α-bismuth(III) oxide | B3LYP | calculated energy gap: 4.04 eV; vs lab value: band gap = 2.8 eV (approximate)
calcium metaniobate (Pbcn), on the r2SCAN structure | r2SCAN0 | calculated energy gap: 6.43 eV